First-principles data

formula	symmetry	system	method	remark	activation energy for diffusion with a frozen-in vacancy concentration [eV]
pentatitanium trisilicide	P63/mcm	vacancy-mediated migration of Rh, Ti-site substitutional–vacancy pair, vacancy also on the Ti site	r2SCAN	this method missed its lab check	2.58
niobium disilicide	P6222	vacancy-mediated migration of W, Nb-site substitutional–vacancy pair, vacancy also on the Nb site	RPBE on r2SCAN geometries	the same calculation in r2SCAN missed its lab check	4.94
TiAlN2	I41/amd	vacancy-mediated migration of Bi, ordered alloy, substitutional on the N site, paired with a N vacancy	RPBE on r2SCAN geometries	the same calculation in r2SCAN missed its lab check	2.10
rhodium aluminide	Pm-3m	vacancy-mediated migration of Pt, Rh-site substitutional–vacancy pair, vacancy also on the Rh site	PBEsol on r2SCAN geometries	the same calculation in r2SCAN missed its lab check; an upper bound	3.36
niobium mononitride	P-6m2	vacancy-mediated migration of Fe, Nb-site substitutional–vacancy pair, vacancy also on the Nb site	RPBE on r2SCAN geometries	the same calculation in r2SCAN missed its lab check	2.17
NiSi	Pnma	Bi migration by the vacancy mechanism, on Si's site, paired with a vacancy of Si, axes b < a < c	r2SCAN	this method missed its lab check	0.76
nickel monoaluminide	Pm-3m	vacancy-mediated migration of Ir, from substitutional Ir on the Al sublattice plus an Al vacancy, the most stable pair having Ir on an Ni site	RPBE on r2SCAN geometries	the same calculation in r2SCAN missed its lab check; a lower, disordered structure isn't counted; an upper bound	1.62
titanium disilicide	Cmcm	vacancy-mediated migration of vanadium, on the Ti site, paired with a V_Ti, axes a < c < b	PBEsol on r2SCAN geometries	the same calculation in r2SCAN missed its lab check; an upper bound	4.67
Ti2AlN	P63/mmc	vacancy-mediated migration of Hf, Al-site substitutional–vacancy pair, vacancy also on the Al site	PBEsol on r2SCAN geometries	the same calculation in r2SCAN missed its lab check; an upper bound	0.78
Ni2Al3	P-3m1	Sb migration by the vacancy mechanism, starting from Sb on Ni's site and a vacancy of Ni, whose lowest pair has Sb moved to Al's site	PBEsol on r2SCAN geometries	the same calculation in r2SCAN missed its lab check; may not be converged with the cell's size; an upper bound	1.23
ZrB2	P6/mmm	Ir migration by the vacancy mechanism, on Zr's site, paired with a vacancy of Zr	PBEsol on r2SCAN geometries	the same calculation in r2SCAN missed its lab check; may not be converged with the cell's size	4.26
NbB2	P6/mmm	Be migration by the vacancy mechanism, on Nb's site, paired with a vacancy of Nb	optB86b-vdW on r2SCAN geometries	the same calculation in r2SCAN missed its lab check	4.73
W2C	P-31m	Hf migration by the vacancy mechanism, on W's site, paired with a vacancy of W	RPBE on r2SCAN geometries	the same calculation in r2SCAN missed its lab check	2.95
trinickel silicide	Pm-3m	vacancy-mediated migration of Ge, from substitutional Ge on the Ni sublattice plus an Ni vacancy, the most stable pair having Ge on an Si site	RPBE on r2SCAN geometries	the same calculation in r2SCAN missed its lab check; an upper bound	0.62
titanium silicocarbide	P63/mmc	vacancy-mediated migration of La, Si-site substitutional–vacancy pair, vacancy also on the Si site	optB86b-vdW on r2SCAN geometries	the same calculation in r2SCAN missed its lab check	0.76
rhodium monosilicide	Pnma	vacancy-mediated migration of Sb, substitutional on the Si site, paired with a Si vacancy, b < a < c setting	PBEsol on r2SCAN geometries	the same calculation in r2SCAN missed its lab check	1.09
VN	P-6m2	Be migration by the vacancy mechanism, on N's site, paired with a vacancy of N	RPBE on r2SCAN geometries	the same calculation in r2SCAN missed its lab check; a structure wasn't relaxed in its final electronic state	1.84
RuSi	Pm-3m	Ir migration by the vacancy mechanism, on Ru's site, paired with a vacancy of Ru	r2SCAN	this method missed its lab check; an upper bound	3.90
zirconium disilicide	Cmcm	vacancy-mediated migration of Au, Zr-site substitution with a V_Zr partner, c < a < b setting	r2SCAN	this method missed its lab check	3.42
IrAl	Pm-3m	vacancy-mediated migration of Pt, Al-site substitutional–vacancy pair, vacancy also on the Al site	PBEsol on r2SCAN geometries	the same calculation in r2SCAN missed its lab check; may not be converged with the cell's size; an upper bound	2.84
dinickel silicide	Pnma	vacancy-mediated migration of Mo, substitutional on the Ni site, paired with a Ni vacancy, b < a < c setting	optB86b-vdW on r2SCAN geometries	the same calculation in r2SCAN missed its lab check	1.64
tantalum disilicide	P6222	vacancy-mediated migration of vanadium, Ta-site substitutional–vacancy pair, vacancy also on the Ta site	PBEsol on r2SCAN geometries	the same calculation in r2SCAN missed its lab check; an upper bound	5.51
OsAl	Pm-3m	vacancy-mediated migration of Be, Os-site substitutional–vacancy pair, vacancy also on the Os site	RPBE on r2SCAN geometries	the same calculation in r2SCAN missed its lab check; an upper bound	2.39
AuAl2	Fm-3m	Nb migration by the vacancy mechanism, on Al's site, paired with a vacancy of Al	RPBE on r2SCAN geometries	the same calculation in r2SCAN missed its lab check	0.88